Simulation summary

Task: estimate the PBE0-D3(BJ)//ωB97X-D3(BJ) result for the gas-phase dissociative electron attachment e⁻ + Se(NH2)(NEt2) → Se(NEt2) + NH2⁻ (remark: not checked against measurements).
Answer: thermochemical threshold energy at 0 K 1.58 eV

Q: What does HSE06 give for substitutional Hf on an Al site near the amorphous HfO2/amorphous Al2O3 interface (at a depth of 0.4 Å in amorphous Al2O3 from interface 1, 5-fold coordinated by O) (remark: one site in one model)?
A: The net spin moment (charge state 0) is 1 μB, the length of the Hf atom's shortest bond, to O (charge state 0) is 2.015 Å, the intrinsic atomic orbital (IAO) charge of the Hf atom (charge state 0) is 1.33 e and the largest Hirshfeld spin of one atom, on Hf (charge state 0) is 0.41 μB.

Task: estimate the r2SCAN result for an O atom (bonded to 2 In and 2 Zn; 3.83 Å from the defect) at interstitial H (charge +1; as a hydroxyl; nearest metals In at 2.4 Å, Zn at 2.5 Å, Zn at 2.6 Å, In at 2.6 Å and In at 2.6 Å) in amorphous In-Ga-Zn oxide (In:Ga:Zn = 3:1:1) (remark: such values missed their lab check; a learned potential made the glass).
Answer: quadrupole coupling C_Q of ¹⁷O 2.38 MHz and field-gradient asymmetry η 0.51

Task: estimate the rev-vdW-DF2 result for Ru/Si-terminated CsCl-type RuSi(110) precovered with 14.4 Si per nm², with C2 adsorbed (supercell area of 0.97 nm²).
Answer: shortest bond from adsorbate C to surface Si 1.82 Å and C-C bond length within the adsorbate 1.38 Å

Task: estimate the B3LYP-D4/C-PCM with no outer waters result for [TiF(OH)(H2O)4]⁺ dissolved in water (spin-1/2 octahedral complex).
Answer: bond length from Ti to F 1.879 Å, bond length from Ti to hydroxide 1.859 Å, shortest bond length from Ti to water 2.139 Å and longest bond length from Ti to water 2.229 Å

Q: What does HSE06 give for the oxygen vacancy with an added nitrogen atom near the interface of amorphous SiO2 deposited on β-Ga2O3(-201) (at a depth of 1.0 Å inside the β-Ga2O3, measured from interface 1) (remark: one site in one model; this method missed its lab check)?
A: The isotropic O-17 hyperfine coupling of the atom with the most spin (charge state +3) is -39.4 MHz.

Task: estimate the r²SCAN+rVV10 result for the etch step (*Si)2(*SiH)Si• + CH3F(g) → (*Si)2(*SiH)SiF + CH3(g) (the dangling bond taking F from CH3F) on Si(100)-(2×1):H with one H per dimer atom (cell area 1.18 nm²) (remark: not checked against measurements).
Answer: adsorption energy before reaction (negative if bound) -0.24 eV, reaction energy (from the separated reactants to the separated products) -1.04 eV, reaction energy (from the separated reactants to the adsorbed products, before desorption) -1.16 eV and desorption energy of the gaseous product 0.12 eV

Task: estimate the HSE06 result for a vanadium interstitial in germanium-I (at the measured lattice, charge +2, spin 3/2, about Td symmetry, nucleus: V with 10 Ge at 2.58 to 2.86 Å, part of the defect and with the most spin).
Answer: net spin on the atom (in its Voronoi cell) 2.624 electrons, net s spin on the atom (in its PAW sphere) 0.021 electrons, net p spin on the atom (in its PAW sphere) 0.022 electrons and net d spin on the atom (in its PAW sphere) 2.366 electrons

Task: estimate the harmonic transition-state theory on RPBE//rev-vdW-DF2 result for the reaction AlH3(N(CH3)3)* → AlH2(N(CH3)3)* + H* on Ir(111) precovered with 2.5 Me-amd per nm² (1.61 nm² cell, Me-amd: N,N'-dimethylacetamidinate) (remark: may be too fast, as any rise to the separated fragments isn't counted).
Answer: log10 of the reaction probability per collision from the gas (300 °C, if the layer doesn't block it) 0.0

Task: estimate the LAK on r²SCAN geometries result for a Zn atom (neighbours O at 1.89, 1.96, 2.00 and 2.11 Å; nearest metal Zn at 3.19 Å; 2.59 Å from the defect) at interstitial H (charge +1; as a hydroxyl; nearest metals Zn at 2.4 Å, Zn at 2.6 Å, Ga at 2.6 Å, In at 2.8 Å and Ga at 2.8 Å) in In-Ga-Zn oxide (amorphous, 1:1:2 metal atomic ratio) (remark: such values missed their lab check; a learned potential made the glass).
Answer: quadrupole coupling C_Q of ⁶⁷Zn 22.6 MHz and field-gradient asymmetry η 0.73

Task: estimate the rev-vdW-DF2 result for the band of the umbrella of CH3 bonded to C (mixed with the antisymmetric deformation of CH3 bonded to C; one mode per cell) at the reacting site before the step Et* + H* → C2H6 (earlier: C2H6 dissociates at a bond to H) on adsorbate-free Rh(111) (1.0 nm² surface cell) (remark: not checked against measurements).
Answer: infrared intensity (per cell, field normal to the surface) 2.2 km/mol

Q: What does rev-vdW-DF2 with HSE06 band edges give for a chromium interstitial (Cr_i) in zinc-blende ZnS (Δμi = 0 for all elements, relative to the elemental phases) (remark: a lower state may be missing; not checked against measurements)?
A: The formation energy with Fermi level in mid gap is 2.51 eV and the most stable charge with Fermi level in mid gap is 1 e.

Task: estimate the PBEsol result for a perovskite SrHfO3 supercell of 8 formula units with 2 Hf replaced by In and 1 O removed (lowest-energy configuration found, zero stress, space group Pm, pseudocubic axes a ≤ b ≤ c, single-domain response at 0 K and constant strain) (remark: the same calculation in r2SCAN+rVV10 missed its lab check).
Answer: lowest principal static permittivity 22.5, middle principal static permittivity 25.6 and highest principal static permittivity 28.1

Task: estimate the HSE06 on r²SCAN geometries result for an O atom (bonded to 1 Ga and 3 Zn at 1.83 to 2.26 Å) in amorphous Ga-Zn oxide (Ga:Zn = 1:2) (defect-free, quenched sample 4) (remark: such values missed their lab check; a learned potential made the glass; the sign means little, as η is near 1).
Answer: quadrupole coupling C_Q of ¹⁷O 3.89 MHz

Q: What does RPBE//r²SCAN+rVV10 give for the reaction Al* + 3 F* + 2 SiBr4(g) → Al vacancy + AlFBr2(g) + 2 SiFBr3(g) at a top Al atom (originally bonded to 6 F) on six-coordinate site of α-AlF3(01-12) (1.92 nm² supercell) (remark: r2SCAN+rVV10 missed its lab check on which materials etch)?
A: The overall reaction energy per atom removed is 2.79 eV.

Q: What does r²SCAN+rVV10//rev-vdW-DF2 give for the surface reaction Si2Cl6(ads) → 2 SiCl3(ads) on Ni/Si-terminated NiSi(111) with 1.7 CH2CHCH2 per nm² coadsorbed (supercell area of 1.16 nm²) (remark: the same calculation in rev-vdW-DF2 missed its lab check on clean surfaces' barriers; the layer rearranges into a higher form than its reference, and a lower one may exist; DFT didn't follow the whole path; the clean surface's value is doubtful; it binds differently on the clean surface)?
A: The energy of the transition state less that on the clean surface, both relative to the gas is 0.53 eV.